Q: What does PET-MAD-S 1.6 (machine-learned potential) give for the (111) cubic Ag2O surface (d_slab = 5.4 Å)?
A: The γ_surf is 0.7 J m⁻².

Task: estimate the GGA-PBEsol result for a freestanding sheet of Sb3Ga3Se6TeS2.
Answer: conduction-band effective mass 0.32 m_e

Task: estimate the LAK result for Pb substituting for Hf in HfTiN in Cmmm (12.5% Pb).
Answer: density of states within about 0.4 eV of the Fermi energy 0.458 states/eV per atom

Task: estimate the GGA-PBE result for a tantalum-on-hafnium substitution (Ta_Hf) in HfZr in P-6m2, hexagonal (1 out of 18).
Answer: density of states within about 0.4 eV of the Fermi energy 0.991 states/eV per atom

Task: estimate the GGA-PBEsol result for InAuCuSb in P3m1, trigonal.
Answer: density of states within about 0.2 eV of the Fermi energy 0.330 states/eV per atom and mean carrier speed at the Fermi energy 9.700 10⁵ m/s

Q: What does GGA-PBEsol give for a neutral W-on-Nb antisite in NbWCo4 in F-43m (24-atom cell)?
A: The average displacement of first-nearest-neighbor atoms away from the defect site is -0.025 Å and the largest atomic shift in the host crystal is 0.080 Å.

Task: estimate the r²SCAN result for Ge substituting for B in a sheet of BP (1 in 16) (remark: doubtful).
Answer: net spin magnetic moment per cell 1 μ_B

Q: What does optB88-vdW give for the (110) TiZrN2 surface in P4/mmm, tetragonal (d_slab = 11.0 Å) (remark: doubtful: it includes the strain energy of another functional's geometry)?
A: The γ_surf is 1.6 J m⁻².

Q: What does r²SCAN give for a neutral tantalum vacancy (V_Ta) in MgTa2O6 in Pmn21, orthorhombic (vs. pure elements, 36 atoms/cell) (remark: doubtful: it includes the strain energy of another functional's geometry)?
A: The formation energy E_f is 18.4 eV.

Q: What does GGA-PBE give for the (100) Ga2AlPAs2 surface in I-4m2, tetragonal (d_slab = 7.9 Å) (remark: doubtful: it includes the strain energy of another functional's geometry)?
A: The γ_surf is 0.6 J m⁻².

Q: What does GGA-PBE give for the (0001) 4H hexagonal Ag surface (d_slab = 7.2 Å)?
A: The γ_surf is 0.7 J m⁻².
Experimentally, Ag (Fm-3m) has a mean surface energy of 1.14 J/m² (crystal-vapor).

Task: estimate the MACE-MPA-0 (machine-learned potential) result for Be2Al3GaO8 in Pm, monoclinic.
Answer: incompressibility 152 GPa